Ti2Ge in P63/mmc, (11-20) surface plane, 13.4 Å thick film
functional: DFT (LDA)
remark: doubtful: it includes the strain energy of another functional's geometry
surface energy: 2.02 J/m2

Zn2TaN3 in Cmc21, (100) surface, 14.6 Å film
functional: DFT-PBEsol
surface energy: 1.06 J/m2

Tb2BiO2 in I4/mmm, (100) surface plane, 7.7 Å thick film
functional: PET-OMat-S (machine-learned potential)
surface energy: 0.85 J/m2

CdZn3S2Te2 in P3m1, (11-20) surface plane, 8.3 Å thick film
functional: DFT-PBEsol
surface energy: 0.28 J/m2

TmCo2Ge2 in I4/mmm, (100) surface, 3.9 Å film
functional: SOGGA
surface energy: 1.88 J/m2

ScZrRu2 in Fm-3m, (110) surface, 9.0 Å film
functional: r2SCAN-L
remark: doubtful: it includes the strain energy of another functional's geometry
surface energy: 2.18 J/m2

NbCo2Cu in Fm-3m, (110) surface plane, 8.2 Å thick film
functional: DFT (r2SCAN)
surface energy: 2.54 J/m2

Hf4VC5 in I4/mmm, (001) surface, 11.2 Å film
functional: hybrid DFT (HSE06)
remark: doubtful: it includes the strain energy of another functional's geometry
surface energy: 1.79 J/m2

Au2Ag7Ga2 in C2/m, (010) surface plane, 8.0 Å thick film
functional: hybrid DFT (HSE06)
remark: doubtful: it includes the strain energy of another functional's geometry
surface energy: 1.03 J/m2

SrPd2Ga in P63/mmc, (10-10) surface plane, 11.3 Å thick film
functional: hybrid DFT (HSE06)
remark: doubtful: it includes the strain energy of another functional's geometry
surface energy: 1.12 J/m2

ScZrZn3 in Cmcm, (001) surface, 8.5 Å film
functional: r2SCAN+D3(BJ)-ATM
surface energy: 1.90 J/m2

Sc5SbSe5 in C2/m, (100) surface plane, 11.5 Å thick film
functional: DFT (r2SCAN)
surface energy: 1.31 J/m2

CaCuPtGe2 in I-4m2, (100) surface plane, 6.3 Å thick film
functional: hybrid DFT (HSE06)
remark: doubtful: it includes the strain energy of another functional's geometry
surface energy: 1.05 J/m2

YRhAl4Ge2 in R-3m, (11-20) surface, 10.2 Å film
functional: DFT (LDA)
remark: doubtful: it includes the strain energy of another functional's geometry
surface energy: 1.44 J/m2

MgHf2Ni2 in P4/mbm, (100) surface, 3.6 Å film
functional: DFT (r2SCAN)
surface energy: 2.02 J/m2

ThPtIn in P-62m, (10-10) surface plane, 13.0 Å thick film
functional: DFT-PBEsol
surface energy: 1.56 J/m2

Y3Ru2Zn in P4/mmm, (110) surface, 7.2 Å film
functional: r2SCAN+SOC
remark: doubtful: it includes the strain energy of another functional's geometry
surface energy: 1.49 J/m2

KTlCu2Cl4 in I222, (010) surface, 18.4 Å film
functional: PET-OMat-S (machine-learned potential)
surface energy: 0.12 J/m2

MnPtAl in P63/mmc, (11-20) surface, 8.6 Å film
functional: MACE-MPA-0 (machine-learned potential)
surface energy: 1.48 J/m2

MgAg2SiS4 in I-42m, (100) surface, 8.2 Å film
functional: r2SCAN+D3(BJ)
surface energy: 1.13 J/m2

Y6In3O2 in I4/mmm, (101) surface plane, 13.7 Å thick film
functional: MACE-MPA-0 (machine-learned potential)
surface energy: 0.76 J/m2

magnesium boronitride (Mg3BN3) in P63/m, (0001) surface plane, 6.7 Å thick film
functional: PBEsol+D3(BJ)
remark: doubtful: it includes the strain energy of another functional's geometry
surface energy: 1.32 J/m2

LuBiO4 in P2/c, (001) surface plane, 8.1 Å thick film
functional: DFT-PBEsol
surface energy: 1.17 J/m2

TaIrO4 in C2/m, (001) surface plane, 12.7 Å thick film
functional: r2SCAN+D3(BJ)-ATM
surface energy: 1.44 J/m2

Sc2TiO5 in Cmcm, (001) surface plane, 10.0 Å thick film
functional: DFT (r2SCAN)
surface energy: 1.05 J/m2

Sc2MnRh3 in Cmmm, (100) surface, 6.5 Å film
functional: hybrid DFT (HSE06)
remark: doubtful: it includes the strain energy of another functional's geometry
surface energy: 1.87 J/m2

LaSeCl in Pnma, (100) surface plane, 11.3 Å thick film
functional: r2SCAN+SOC
remark: doubtful: it includes the strain energy of another functional's geometry
surface energy: 0.71 J/m2

Ca2ZnO3 in Cmc21, (100) surface plane, 11.2 Å thick film
functional: SevenNet-l3i5+D3(BJ) (machine-learned potential)
surface energy: 0.96 J/m2

Rb2NaIrCl6 in P-3m1, (11-20) surface plane, 14.0 Å thick film
functional: r2SCAN+SOC
surface energy: 0.18 J/m2

SrAuAs in I41md, (110) surface plane, 6.2 Å thick film
functional: HSE03
remark: doubtful: it includes the strain energy of another functional's geometry
surface energy: 0.56 J/m2

W4Rh5Zn in P4/mmm, (101) surface, 8.2 Å film
functional: r2SCAN+SOC
remark: doubtful: it includes the strain energy of another functional's geometry
surface energy: 3.00 J/m2

Ga2GeSe in I-42d, (110) surface plane, 4.0 Å thick film
functional: DFT (r2SCAN)
surface energy: 0.51 J/m2